DFT results

amorphous Al2O3 with 7.2 OH per nm², reaction O-H* + HfCp2Me2 → O-Hf(C5H5)2Me* + CH4 (HfCp2Me2 = bis(cyclopentadienyl)dimethylhafnium), 1.11 nm² cell, gas at 10 Pa
functional: transition-state theory on optB88-vdW//r2SCAN+rVV10
remark: r2SCAN+rVV10 missed its lab check on sticking probabilities; includes a surface proton's move; one patch of a glass that a learned potential made; the slab has a lower form
activation energy of the reaction from the adsorbed state, from the local Arrhenius slope at 250 °C: 0.13 eV
lg(k/s⁻¹) for the reaction starting from the adsorbed state, 250 °C: 11.8

OH-terminated a-InGaZnO₄ (rearranged) after substitution of F for 3.4 OH per nm², removal of one surface atom as GaF3(g), 1.16 nm² surface cell
functional: HSE06//r2SCAN+rVV10
remark: not checked against measurements; an upper bound; one patch of a glass that a learned potential made
lowest-energy removal cost among the sites examined, any ligands taken off the surface: 5.82 eV

amorphous 3:1:2 indium-gallium-zinc oxide, O atom (bonded to 3 In and 1 Zn at 2.09 to 2.31 Å), quenched, defect-free, sample ID 7
functional: LAK on r2SCAN geometries
remark: such values missed their lab check; a learned potential made the glass
¹⁷O quadrupolar coupling constant C_Q: -2.08 MHz

Zr-doped SrTiO₃ perovskite (1 Zr replacing Ti per 4 f.u.), (001) film biaxially strained by 0%, space group P1, axes a_pc ≤ b_pc, single-domain state at 0 K, mechanically clamped
functional: DFT (LDA)
remark: the same calculation in r2SCAN+rVV10 missed its lab check; for one orientation of the dopants; the cell is polar, so this may be a frozen ferroelectric's response; its symmetry isn't settled; omits the quantum motion that keeps real SrTiO3 non-polar
average total (electronic + ionic) dielectric constant: 94.9
total (electronic + ionic) out-of-plane dielectric constant: 58.9
static ε_r (E ∥ a): 98.0
ε_b(0): 128
static relative permittivity along the c axis: 58.8

elementary step PF₂* + * → PF* + F* on Rh(111)
functional: optB88-vdW//rev-vdW-DF2
remark: not checked against measurements
reaction energy at infinite separation of the adsorbed species: 0.39 eV

aqueous [Zn(C3H4N2)2(H2O)4]²⁺, octahedral, singlet, ligand bound by 2 ring N, protonated at ring N ×2; ligand, in any protonation state: pyrazole
functional: ωB97M-V/SMD//B3LYP-D4 with no outer waters
Wiberg index of the bond between zinc and the ligand's endocyclic nitrogen: 0.16
Zn–O_w Wiberg bond index (min): 0.09
max. WBI(Zn–OH2): 0.10

cubic AlAs, Si on the Al site, charge state +1, free-carrier scattering neglected, defect concentration 1 × 10²⁰ cm⁻³
functional: HSE06 (partly with r2SCAN force constants) + T-matrix and Boltzmann transport
remark: the same calculation in r2SCAN missed its lab check on dopants that give free carriers; the defect's scattering is probably a little low
phonon thermal conductivity at room temperature with defect-induced force-constant changes but no mass difference: 74.3 W m-1 K-1

t-HfO₂ (101) slab in vacuum (P42/nmc, 2 cation layers), Miller indices based on a 3.6 × 3.6 × 5.2 Å unit cell, relaxed in-plane lattice constants, areas taken before relaxation, unpassivated
functional: HSE06 on r2SCAN+rVV10 geometries
remark: not checked against measurements; the film left that phase as it relaxed, and what it became depends on the search
surface excess energy per unit area relative to the parent crystal, averaged over both sides: 0.756 J/m2
excess energy over the monoclinic bulk crystal (space group P21/c): 681.9 meV per cation
absolute value of the vacuum-level discontinuity across the film: 0.00 eV

N-adatom 2×2 surface of AlN(0001), covered with H, reaction In(CH3)3(g) + H* → In(CH3)2* + CH4(g) (exchange with a surface group; the molecule's C atom bonds to the surface group's H atom, and the rest of the molecule stays on the surface) at a surface N adatom, 1.00 nm² surface cell
functional: transition-state theory on ωB97M-V//r2SCAN+rVV10
remark: not checked against measurements; a higher saddle may lie on the way
decadic logarithm of the rate per available site in 1/s, from the gas phase over the barrier, at 1 Torr and 1100 °C: -1.5
decadic logarithm of the rate per available site in 1/s, from the gas phase over the barrier, at 1 Torr and 1350 °C: -1.1
decadic logarithm of the rate per available site in 1/s, from the gas phase over the barrier, at 1 Torr and 1600 °C: -0.8
log₁₀ of the first-order rate constant for reaction from the adsorbed state, in s⁻¹, at 1100 °C: 7.0
log₁₀ of the first-order rate constant for reaction from the adsorbed state, in s⁻¹, at 1350 °C: 7.8
log₁₀ of the first-order rate constant for reaction from the adsorbed state, in s⁻¹, at 1600 °C: 8.5

AlSb (F-43m), Zn on Al's site, charge -1
functional: DFT-PBEsol
on-site IFC of Zn (isotropic): 5.8 eV/Å²

Si (Fd-3m), ordered C-for-Si substitution (1 per 16 Si sites), F-43m Si₁₅C cell, zero net charge, [111] tensile loading, transverse and shear stresses relaxed
functional: HSE06 on r2SCAN geometries
remark: not checked against measurements; a rough estimate, from a coarse k-mesh; the structure may change to another form before the highest stress; earlier instabilities weren't tested
estimated ideal tensile strength σ_ideal at the r2SCAN peak-stress strain: 18.3 GPa

bare Ru(0001), reaction RuO4 → RuO3* + O* at a full inhibitor layer of 1,3-dimethylimidazol-2-ylidene (bound by IMe → C5H7N2* + ½ H2; 3.8 per nm²), 1.57 nm² cell, gas at 10 Pa
functional: transition-state theory on optB88-vdW//r2SCAN+rVV10
remark: not checked against measurements; from a constrained structure, not a true saddle; its electronic state is in doubt; the inhibitors move aside, over an unknown barrier; the top may be a constrained point on the way into the layer; with estimated vibrations
log10 of the backward rate constant (s⁻¹) at 250 °C: 8.9
log10 of the reactive sticking coefficient at 250 °C: 0.0

gas-phase dissociative electron attachment e⁻ + MoO2(Me-amd)2 → MoO2(Me-amd) + Me-amd⁻, Me-amd: N,N'-dimethylacetamidinato
functional: ωB97M-V//ωB97X-D3(BJ)
remark: not checked against measurements
thermodynamic threshold energy at 0 K: 1.07 eV

Ni in place of one Pd atom in the top plane of the Pd(111) surface
functional: r2SCAN+rVV10 on rescaled rev-vdW-DF2 geometries
remark: the same calculation in rev-vdW-DF2 missed its lab check on pure metals; magnetic, but relaxed without spin
energy of substituting an atom from ferromagnetic solid nickel for palladium, with the removed atom going to solid palladium: 0.49 eV

the reaction MoCl4(g) + Si2H6(g) → Mo(s) + 2 SiCl2(g) + 3 H2(g)
functional: ωB97M-V with measured sublimation enthalpies
remark: this method missed its lab check
ΔH_298K for the reaction: -1.07 eV

tetragonal (P42/nmc) Hf0.5Zr0.5O2, clamped to the polar phase's (101) plane at +2% biaxial strain, in its own lowest orientation, one quasi-random Hf16Zr16O64 cell
functional: DFT (r2SCAN)
remark: not checked against measurements; the tetragonal cell is distorted, and is tetragonal only on average
average high-frequency dielectric constant ε_∞: 4.86

Cu₂O(100) with bridging OH at an areal density of 5.6/nm², standing in for copper's native oxide, reaction [C2H5O]* + Ru(tmm)(CO)3 → [C2H5O]Ru(tmm)(CO)2* + CO (Ru(tmm)(CO)3 = tricarbonyl(trimethylenemethane)ruthenium) at a full inhibitor layer of ethanol (bound by EtOH + OH* → C2H5O* + H2O; 5.6 per nm²), less one molecule per cell,, 1.43 nm² supercell
functional: optB88-vdW//r2SCAN+rVV10
remark: not checked against measurements; a higher saddle may lie on the way; a surface atom is drawn up, over an unknown barrier; an unconfirmed saddle
transition-state energy relative to the separated reactants: 2.17 eV
activation energy E_a referenced to the adsorbed state: 2.96 eV

BN/In₂Te₃ heterobilayer with polar α-In₂Se₃-type In₂Te₃, √3×√3 on 1×1 cells, rotated by 30°, the polar layer strained to fit, the polar layer's dipole away from BN, which lies on its sixfold side
functional: rev-vdW-DF2 with spin-orbit coupling
remark: not checked against measurements
valence band maximum relative to the vacuum above (at Γ in the supercell's folded zone): -5.240 eV
fraction of the VBM probability density in layer 1 from the bottom: 99 %
fraction of the VBM probability density in layer 2 from the bottom: 1 %
E_CBM − E_vac (top-side vacuum, Γ of the supercell BZ): -4.726 eV
CBM weight on layer 1 from the bottom: 99 %
CBM weight on layer 2 from the bottom: 1 %

bare β-Si3N4(0001), band of the N-C stretch of CH2 bonded to C and N (mixed with the rock of CH3 bonded to N; rock of CH3 bonded to C; the 2nd highest in wavenumber of 3 such; 2 modes per cell) at the reacting site after the step Hf(NEtMe)4 → Hf(NEtMe)3* + NEtMe*, 1.5 nm² cell
functional: DFT-PBEsol
remark: the product may have lower forms
average length of the bonds undergoing the stretching vibration: 1.465 angstrom

alpha-quartz SiO2 (P3221), C on O's site next to Sn on Si's site, charge +1, spin 1/2, about C1 symmetry, nucleus: O with 1 C at 1.42 Å, 1 Si at 1.70 Å and 1 Sn at 2.30 Å, part of the defect, 1.42 Å from the atom with the most spin
functional: r2SCAN on HSE06 geometries
remark: this charge is never the stable one
C_Q(¹⁷O): -8.58 MHz
Voronoi spin population of the atom: 0.054 electrons

(2×1) Si₀.₅Ge₀.₅(100) with one chlorine atom chemisorbed on each atom of the surface dimers, etch step (*Ge)SiCl3 → *GeCl + SiCl2(g) (SiCl2 leaving; once the site has reacted with 2 Cl2), at the Si that starts bonded to Cl at 2.07, Cl at 2.07, Cl at 2.08, Cl at 2.69 and Ge at 2.55 Å, whose 2.07 Å bond breaks, whose 2.55 Å bond breaks, 1.22 nm² cell
functional: HSE06-D3(BJ)//r2SCAN+rVV10 with a ωB97M-V cluster correction
remark: r2SCAN+rVV10 missed its lab check on desorption; includes the strain of a crowded layer; may include the relief of strain in an etched pit; one random arrangement of the alloy; other bonds change too
ΔE_rxn (to separated products): 1.08 eV
desorption energy of the gas-phase product: 0.11 eV

gas-phase reaction V(vinyl)4 → VH(vinyl)3 + C2H2
functional: ωB97M(2)//PBE0-D3(BJ)
remark: not checked against measurements
ΔrH(298 K): 152.5 kJ/mol

an O vacancy with added NH near the interface of amorphous HfO2 on amorphous InGaZn4O7, 0.6 Å into the amorphous InGaZn4O7 from interface 1
functional: TASK
remark: one site in one model; one charge is only metastable; the glass itself may hold the carrier; the same calculation in HSE06 missed its lab check
(+1/0) charge transition level above the VBM of amorphous InGaZn₄O₇: -0.32 eV

gaseous CH2FCH=CH2, name: 3-fluoropropene
functional: ωB97X-D3(BJ)
least positive Hirshfeld (stockholder) charge carried by any one CH₂ group: 0.00 e
Hirshfeld charge of the most positive CH₂ group: 0.13 e
Hirshfeld charge summed over the atoms of the CH moiety: -0.02 e
Hirshfeld partial charge on fluorine: -0.11 e